DFT results

optB88-vdW//rev-vdW-DF2 run on dissociation of adsorbed SiI3OH into adsorbed SiI3 and OH on Si-terminated hexagonal MoSi2(10-11) (remark: the same calculation in rev-vdW-DF2 missed its lab check; the surface itself rearranges) finished: ETS − EIS, with the adsorbed reactant as initial state = 0.79 eV, transition-state energy relative to the gas-phase reactant = -0.14 eV
r2SCAN run on TiSi2 (space group Cmcm, No. 63), Ga in an interstitial position (remark: not checked against measurements; it pushes an atom of Si off its site) finished: solution energy of Ga relative to bulk Ga = 4.29 eV
r2SCAN ΔSCF on r2SCAN+rVV10 geometries run on bare (-111) surface of monoclinic HfO2, O atom (bonded to H and O, and to Hf of the surface; donating an H bond to O) of intact adsorbed H2O2, adsorbate coverage of 0.76 per nm² (remark: its lab check passed, but had no case like this; at best metastable, as a reacted form is lower; less sure, as electrons probably drifted into a level that the hole pulls down) finished: O 1s binding energy (referenced to the vacuum level of the adsorbate-free surface, calibrated to one measured line) = 538.30 eV, oxygen 1s core-electron binding energy shift (ΔCEBE) from the same level in the substrate = 2.82 eV, O 1s final-state shift vs. the substrate line = 0.99 eV
HISS + one-dimensional multiphonon theory with HSE06 coupling run on GaP, P antisite on the Ga site, spin state with total moment 0 μB for defect charge 0 and 1 μB for defect charge -1 (remark: such values missed their lab check badly, and real capture can be far faster) finished: direct MPE electron capture cross section at 300 K (initial charge 0) = 3e-14 cm²
LAK on r2SCAN geometries run on amorphous oxide with a metal composition of In:Ga:Zn = 5:1:3, O atom (bonded to 3 In and 1 Zn; 3.24 Å from the defect) at an O vacancy (charge +2; the missing O was bonded to 2 In and 2 Zn; nearest metals Zn at 2.4 Å, In at 2.6 Å, Zn at 2.6 Å, In at 2.7 Å and In at 3.3 Å) (remark: such values missed their lab check; a learned potential made the glass; includes a lasting rearrangement of the glass) finished: C_Q(¹⁷O) = 1.46 MHz
r2SCAN run on rutile GeO2 (space group P42/mnm), Hg on Ge's site, net spin 1 μB at charge +1 and 2 μB at charge 0 (remark: one charge would lose its carrier to a band; this method missed its lab check) finished: charge-state transition level (+/0) referenced to the VBM = -0.06 eV, charge-state transition level (+/0) under the CBM = 2.56 eV
LAK on r2SCAN geometries run on amorphous oxide with a metal composition of In:Ga:Zn = 10:1:1, O atom (bonded to 4 In; 2.91 Å from the defect) at an O vacancy holding one H (charge -1; as H on metal; the missing O was bonded to 4 In; nearest metals In at 2.0 Å, In at 2.4 Å, Zn at 2.6 Å, In at 2.8 Å and In at 2.8 Å) (remark: such values missed their lab check; a learned potential made the glass; it may ionize in a larger cell; metals trap two of the electrons, and in HSE06 such forms are almost never as stable as charge +1; includes a lasting rearrangement of the glass) finished: C_Q(¹⁷O) = 2.11 MHz
HSE06 run on V_Ga near the interface of Si3N4 on the polar faces of Al0.25Ga0.75N, 3.2 Å deep in Al0.25Ga0.75N, measured from interface 1 (metal-polar (0001) face of Al0.25Ga0.75N against Si3N4), 4 N neighbours (remark: one site in one model; a broken-symmetry spin state; this method missed its lab check) finished: effective correlation energy U_eff at charge state 0 = 0.68 eV
r2SCAN on r2SCAN+rVV10 geometries run on α-cristobalite SiO2(101) with 4.9 single silanols per nm², Al atom (in a molecule with no bond to the surface; bonded to 3 H and N) of intact adsorbed AlH3(NMe3), coverage 0.61 per nm² finished: Bader atomic charge q(Al) in the electronic ground state = 2.23 e, final-state Bader charge of Al, including the core-hole charge = 2.24 e, number of electrons gained by the adsorbate on core-hole formation from Bader analysis, which overestimates the charge transfer = 0.10
HSE06 run on hexagonal La2O3 (space group P-3m1), Zn on La's site, charge -2, spin 1/2, about Cs symmetry, nucleus: La with 7 O at 2.38 to 2.82 Å, 3.73 Å from the atom with the most spin, mean of 3 alike (remark: this charge is never the stable one; the isotropic part lacks core polarization) finished: A_iso(¹³⁹La) = 34.0 MHz, anisotropic ¹³⁹La hyperfine coupling constant b (A∥ = a + 2b) = 4.98 MHz
ωB97M-V/SMD//B3LYP-D4 run on aqueous oxidation of the Si-H bond of Si-H on the dimer of a nine-atom cage cut from Si(100) and capped with H (a cluster model of silicon) by H2O2 with F⁻, +3 explicit H2O, [preassociated etchant] = 1 M, stepwise oxidation (remark: this method missed its lab check) finished: ΔG of the reactant complex vs. separated reactants (25 °C) = 19.3 kJ mol⁻¹, free energy of TS1 with respect to the isolated reactants at 25 °C (Si–O formation with 2 H transfers) = 82.1 kJ mol⁻¹, G(adduct intermediate) − G(separated reactants) at 25 °C = 72.0 kJ mol⁻¹, Gibbs free energy change from the separate reactants to transition state 2 (O–H bond formation, Si–H and O–O bond rupture, H transfer) at 25 °C = 130.8 kJ mol⁻¹, relative free energy of the product complex (PC) at 25 °C, with the sum of the isolated reactants set to zero = -384.1 kJ mol⁻¹
LC-ωPBE-D3(BJ)/SMD//B3LYP-D4 run on aqueous reaction of water with the TiO2 model cluster Ti(OH)3-OTi(OH)3 that breaks the Ti–O bond, with 1 more explicit water, in pure H2O, by hydrolysis (remark: this method missed its lab check; includes the metal's uptake of water; the metal may hold too few waters; forms with a further bridge, which can be much lower, were left out) finished: ΔG of the reactant complex vs. separated reactants (25 °C) = 12.7 kJ mol⁻¹, relative Gibbs free energy of the Ti–O cleavage TS at 25 °C (separated reactants = 0) = 48.4 kJ mol⁻¹, relative free energy of the product complex (PC) at 25 °C, with the sum of the isolated reactants set to zero = 36.5 kJ mol⁻¹
r2SCAN on HSE06 geometries run on hafnon (HfSiO4), Al dopant on a Si site next to a F dopant on an O site, charge +1, spin 1/2, about C1 symmetry, nucleus: O with 1 Si at 1.63 Å and 2 Hf at 2.13 to 2.27 Å, 2.77 Å from the atom with the most spin finished: ¹⁷O nuclear quadrupole coupling e²Qq/h = -2.29 MHz, site spin magnetisation (Voronoi-cell integration) = 0.046 electrons
HSE06 on r2SCAN geometries run on amorphous oxide with a metal composition of In:Ga:Zn = 2:1:3, Ga atom (with a share of the trapped electrons; neighbours O at 1.84, 1.87 and 1.90 Å; nearest metal Zn at 2.45 Å; 2.87 Å from the defect) at an O vacancy holding one H (charge -1; as H on metal; the missing O was bonded to 2 In and 2 Zn; nearest metals In at 2.2 Å, In at 2.3 Å, Zn at 2.4 Å, Ga at 2.9 Å and Zn at 3.0 Å) (remark: such values missed their lab check; a learned potential made the glass; it may ionize in a larger cell; metals trap two of the electrons, and in HSE06 such forms are almost never as stable as charge +1; the sign means little, as η is near 1) finished: ⁷¹Ga quadrupolar coupling constant C_Q = 15.5 MHz, electric field gradient asymmetry parameter = 0.97
ωB97M-V/SMD//B3LYP-D4 run on the second transition state in the aqueous cleavage of the Sn-O bond of Sn(OH)3-OSn(OH)2CH3 (a cluster model of a tin-oxo resist) by HF2⁻, 3 further explicit waters, etchant at 1 mol/L, a path on which the metal first binds the new group; at this point: Sn-F forms finished: Wiberg index of the scissile Sn–O bond to the leaving group = 0.42, intrinsic atomic orbital (IAO) charge on the Sn center = 1.98 e, IAO atomic charge on the departing O atom = -0.87 e, Wiberg index of the developing Sn···F bond = 0.07
r2SCAN+rVV10 run on a free-standing (001) film of 10 cation layers cut from rutile (P42/mnm) TiO2, 2×2 cell, with 4 × (O replaced by 2 F) on each face per 84 Å² cell (remark: not checked against measurements) finished: γ_surf (mean of both faces, relative to the crystal and free HF and H2O at 0 K) = -0.03 J m⁻², substitution energy per O replaced with 2 F, relative to the clean slab, with HF as reactant and H2O as by-product (negative if exothermic) = -2.225 eV, absolute vacuum-level difference between the two surfaces = 0.02 eV, ΔIP vs. bare film (bulk VBM reference, mean of both surfaces) = 2.67 eV
DD-PBE0 on HSE06 geometries run on HfZrO4 (space group Pc, No. 7), Rh dopant on a Hf site, polar orthorhombic phase, Hf/Zr in alternating (001) planes, q = +1, S = 1, approx. C1 symmetry finished: total spin population on the Hf atoms = 0.00 electrons, total spin population on the O atoms = 0.91 electrons, total spin population on the Rh atoms = 1.08 electrons, total spin population on the Zr atoms = 0.01 electrons
r2SCAN with HSE06 band edges run on cubic Sc2O3 (space group Ia-3, No. 206), As dopant on an O site, under the most favourable growth conditions for the dopant, Δμ_As = 0 eV and Δμ_O = -4.31 eV relative to the elemental phases (remark: an unsure finite-size correction; not checked against measurements) finished: charge-state +7 formation energy (EF at the VB maximum) = -8.34 eV
transition-state theory on r2SCAN+rVV10 with PBEsol's prefactor run on single Ni adatom at a triangular-microfacet step edge (B step) on the (0001) face of Hf (remark: this method missed its lab check on barriers; the slab's magnetism may be an artefact) finished: hopping rate per path along the step edge, at its foot, at 25 °C = 3.1e+09 s⁻¹, hopping rate per path along the step edge, at its foot, at 100 °C = 1.1e+10 s⁻¹, hopping rate per path along the step edge, at its foot, at 250 °C = 4.9e+10 s⁻¹
HSE06 run on theta-Al2O3, Ga dopant on an Al site next to H in an interstitial position, charge 0, spin 1/2, on the Al site with 4 O at a mean 1.77 Å, about C1 symmetry, nucleus: Al with 6 O at 1.82 to 2.02 Å, 4.32 Å from the atom with the most spin (remark: this charge is never the stable one; the isotropic part lacks core polarization) finished: a_iso(²⁷Al) = 18.0 MHz, b(²⁷Al) = (A∥ − A_iso)/2 = 1.44 MHz
r2SCAN run on Si0.5Ge0.5(100)-(2×1), with one H on each dimer atom, then modified (added O: 6.5 per nm²), recoil ejection of O from the surface, kick along the outward normal to the O atom, which has 1 O-Ge and 1 O-Si bonds to the surface and lies 1.23 Å below the highest atom, 1.22 nm² cell at 0 K (remark: Bader's method divides the host's own bonds unreliably) finished: avg. Bader charge (bonded Ge neighbors, pre-kick) = 0.76 e, avg. Bader charge (bonded Si neighbors, pre-kick) = 3.07 e
PBEsol run on Rh (space group Fm-3m, No. 225), random distribution of Ag on the Rh sublattice, defect-to-lattice-site ratio 5.8:100 finished: crystal density = 12.6 g/cm^3, volume change relative to the perfect crystal with the same number of lattice sites (uncertainty at least 0.5 percentage points) = 1.2 %
DD-PBE0 on HSE06 geometries run on cubic Y2O3 (space group Ia-3, No. 206), N dopant on an O site next to the Y vacancy, q = 0, S = 1, 6-coordinate Y site, mean Y–O distance 2.28 Å, near-C1 symmetry finished: total spin population on the N atoms = 1.35 electrons, total spin population on the O atoms = 0.60 electrons, total spin population on the Y atoms = 0.06 electrons
HSE06 run on an As vacancy near the interface of Al2O3 on In0.5Ga0.5As(110), 7.1 Å into the In0.5Ga0.5As from interface 1, the upper (110) face of In0.5Ga0.5As against Al2O3, at a site bonded to 2 Ga + 2 In (remark: one site in one model; this method missed its lab check) finished: effective correlation energy U_eff at charge state 0 = -0.29 eV
r2SCAN with half a core hole run on amorphous In-Ga-O with In:Ga = 1:5, O atom (neighbours Ga at 1.88 Å (which has 4 O), Ga at 2.08 Å (6 O), In at 2.25 Å (6 O), In at 2.40 Å (6 O)), pristine structure from quench run 2, 1 eV line broadening, absolute energy scale set by the measured peak of ZnO (remark: not checked against measurements; a learned potential made the glass) finished: cross section at the 1st of 3 maxima in the O K-edge NEXAFS spectrum = 1.41 Mb, oxygen K-edge photoabsorption cross section at peak 2 of 3 = 0.82 Mb, maximum cross-section of the 3rd of 3 peaks in the O K-edge absorption spectrum = 0.83 Mb
r2SCAN+rVV10 with HSE06 band edges + a hydrogenic model with r2SCAN's band mass run on rhombohedral Bi2Se3 (space group R-3m), Ba on Bi's site, in the growth that favours it most, with chemical potentials relative to the elements of -5.07 eV for Ba and -1.09 eV for Bi (remark: not checked against measurements) finished: charge-state 0 formation energy (EF at the VB maximum) = 1.35 eV
rev-vdW-DF2 run on AlH(CH3)2 adsorbed on Al/Sc-terminated Al3Sc(111) precovered with 2.5 Me-amd per nm², 2.03 nm² cell, Me-amd: N,N'-dimethylacetamidinate finished: net charge of the adsorbed species by Bader analysis = -0.70 e, change in surface work function after adsorption = 0.49 eV, upper end of the adsorbate's harmonic vibrational spectrum = 3025 cm⁻¹
LAK on r2SCAN+rVV10 geometries run on arsenic-doped γ-InSe, R3m, with As substituting for 3.12% of the Se atoms (5.3×10²⁰ /cm³), bulk layered, fixed cell of the undoped crystal (r2SCAN+rVV10), periodic neutral dopants, lower-half site (along z) with 3 In nearest neighbors, 3m site, SOC excluded (remark: the same calculation in HSE06 missed its lab check; another form is close in energy, and other methods may prefer it) finished: calculated doping-induced band gap change between the host-like band edges = -0.091 eV
PBEsol ΔSCF on r2SCAN+rVV10 geometries run on bare (110) face of NiAl, Cl atom (bonded to Nb) of intact adsorbed NbCl5, adsorbate coverage of 1.08 per nm² (remark: not checked against measurements; a charge-transfer final state, so the main line may lie higher) finished: ΔEB(Cl 2p3/2) + Φ(adsorbate-free surface), relative to the average over 5 Cl bonded to Nb in gaseous NbCl5 = -3.39 eV
r2SCAN run on TiN (space group Fm-3m), ordered alloy with P on 1 of 8 N sites, neutral Ti8N7P cell of symmetry Fm-3m, in tension along [100], other stresses relaxed finished: true stress σ at a tensile strain of 15% = 30.2 GPa, true stress σ at a tensile strain of 17.5% = 29.9 GPa, true stress σ at a tensile strain of 20% = 29.4 GPa
RPBE//rev-vdW-DF2 run on the reaction AlO* → Al* + O* on Al/Ru-terminated RuAl(110) finished: ETS − EIS, with the adsorbed reactant as initial state = 0.23 eV
r2SCAN run on iridium interstitial in amorphous LaAlO3, 0 charge state, average over supercells (remark: a learned potential made the glass) finished: QTAIM charge of Ir at the start of migration = -0.17 e, N↑ − N↓ in the initial state of migration = 1 μB, dNN(Ir) in the initial state of migration = 1.98 Å, strain energy of the glass in the initial state of migration = 1.11 eV